compound; case; theory; remark; result
TiN(111)/m-HfO2(001)/TiN(111) stack; "Hf atom (bonded to 6 O at 2.00 to 2.29 Å; 2.5 Å into the monoclinic HfO2(001) from the electrode's outer plane) in a stack"; PBEsol ΔSCF on r2SCAN geometries; "atoms' shifts narrowly missed their lab check; one small model of the interface; the oxide's binding energies are probably too high"; Hf 4f binding energy relative to gas-phase HfF4 (solid referenced to the Fermi level, gas to the vacuum level) -8.82 eV
monoclinic HfO2(001) between TaC(001) electrodes; "Hf atom (bonded to 4 O at 1.88 to 2.28 Å and 1 Ta at 3.08 Å; 3.0 Å into the monoclinic HfO2(001) from the electrode's outer plane) in a stack"; LAK ΔSCF on r2SCAN geometries; "atoms' shifts narrowly missed their lab check; one small model of the interface; a final state screened by an electron from the metal, up to 1 eV under the poorly screened one; the oxide's binding energies are probably too high"; Hf 4f binding energy relative to gas-phase HfF4 (solid referenced to the Fermi level, gas to the vacuum level) -9.13 eV
Ti3AlC(001)–amorphous HfO2–Ti3AlC(001) junction; "Hf atom (bonded to 5 O at 2.05 to 2.15 Å; 2.2 Å from the defect's centre; 2.8 Å into the amorphous HfO2 from the electrode's outer plane) at an O vacancy (1.8 Å into the amorphous HfO2 from the electrode's outer plane) in a stack"; r2SCAN ΔSCF; "atoms' shifts narrowly missed their lab check; one small model of the interface; the stack's own moments are left out; a final state screened by an electron from the metal, up to 1 eV under the poorly screened one; the oxide's binding energies are probably too high"; Hf 4f binding energy relative to gas-phase HfF4 (solid referenced to the Fermi level, gas to the vacuum level) -8.56 eV
amorphous HfO2 between Ru(0001) electrodes; "Hf atom (bonded to 5 O at 2.03 to 2.15 Å and 3 Ru at 3.05 to 3.57 Å; 2.8 Å into the amorphous HfO2 from the electrode's outer plane) in a stack"; r2SCAN ΔSCF; "atoms' shifts narrowly missed their lab check; one small model of the interface; the stack has a lower, rebuilt form; a final state screened by an electron from the metal, up to 1 eV under the poorly screened one; the oxide's binding energies are probably too high"; Hf 4f binding energy relative to gas-phase HfF4 (solid referenced to the Fermi level, gas to the vacuum level) -9.17 eV
TaN(001)/a-HfO2/TaN(001) stack with 4.8 extra O atoms per nm²; "Hf atom (bonded to 7 O at 2.04 to 2.38 Å and 1 N at 2.36 Å; 2.5 Å into the amorphous HfO2 from the electrode's outer plane) in a stack"; r2SCAN ΔSCF; "atoms' shifts narrowly missed their lab check; one small model of the interface; the stack has a lower, rebuilt form; a final state screened by an electron from the metal, up to 1 eV under the poorly screened one; the oxide's binding energies are probably too high"; Hf 4f binding energy relative to gas-phase HfF4 (solid referenced to the Fermi level, gas to the vacuum level) -8.23 eV
HfO2/SiO2 on Si(001) (model 2); mean line of the regular Hf atoms inside the amorphous HfO2 in a stack; HSE06 ΔSCF; one small model of the interface; difference of the Hf 4f binding energy from that of gaseous HfF4 (the solid's counted from the valence band maximum of Si, and the gas's from the vacuum level) -8.55 eV
amorphous HfO2 layer contacted on both sides by W(110); "Hf atom (bonded to 4 O at 1.95 to 2.21 Å and 2 W at 2.87 to 3.38 Å; 2.7 Å into the amorphous HfO2 from the electrode's outer plane) in a stack"; PBEsol ΔSCF on r2SCAN geometries; "atoms' shifts narrowly missed their lab check; one small model of the interface; the stack has a lower, rebuilt form; a final state screened by an electron from the metal, up to 1 eV under the poorly screened one; the oxide's binding energies are probably too high"; Hf 4f binding energy relative to gas-phase HfF4 (solid referenced to the Fermi level, gas to the vacuum level) -9.49 eV
TiN(111)/o-Hf0.5Zr0.5O2/TiN(111) capacitor with 5.6 excess O atoms/nm²; "Hf atom (bonded to 1 H at 1.95 Å and 5 O at 2.04 to 2.17 Å; bonded to the added H; 3.0 Å into the orthorhombic Hf0.5Zr0.5O2 from the electrode's outer plane that the polarization points towards) at interstitial H (2.5 Å into the orthorhombic Hf0.5Zr0.5O2 from the electrode's outer plane that the polarization points towards) in a stack"; LAK ΔSCF on r2SCAN geometries; "atoms' shifts narrowly missed their lab check; one small model of the interface; the oxide has a head-to-head domain wall; a final state screened by an electron from the metal, up to 1 eV under the poorly screened one; the oxide's binding energies are probably too high"; Hf 4f binding energy relative to gas-phase HfF4 (solid referenced to the Fermi level, gas to the vacuum level) -8.40 eV
Hf0.5Zr0.5O2 on Si(001) with an interfacial SiO2 layer; mean line of the regular Hf atoms inside the amorphous Hf0.5Zr0.5O2 in a stack; HSE06 ΔSCF; one small model of the interface; difference of the Hf 4f binding energy from that of gaseous HfF4 (the solid's counted from the valence band maximum of Si, and the gas's from the vacuum level) -8.46 eV
HfO2/Si(001); mean line of the regular Hf atoms inside the amorphous HfO2 in a stack; PBEsol ΔSCF on HSE06 geometries; one small model of the interface; difference of the Hf 4f binding energy from that of gaseous HfF4 (the solid's counted from the valence band maximum of Si, and the gas's from the vacuum level) -8.50 eV
Mo(110)/monoclinic HfO2(010)/Mo(110) with an excess of 5.6 O atoms nm⁻²; "Hf atom (bonded to 6 O at 2.05 to 2.20 Å and 1 Mo at 3.52 Å; 2.7 Å into the monoclinic HfO2(010) from the electrode's outer plane) in a stack"; PBEsol ΔSCF on r2SCAN geometries; "atoms' shifts narrowly missed their lab check; one small model of the interface; a final state screened by an electron from the metal, up to 1 eV under the poorly screened one; the oxide's binding energies are probably too high"; Hf 4f binding energy relative to gas-phase HfF4 (solid referenced to the Fermi level, gas to the vacuum level) -8.79 eV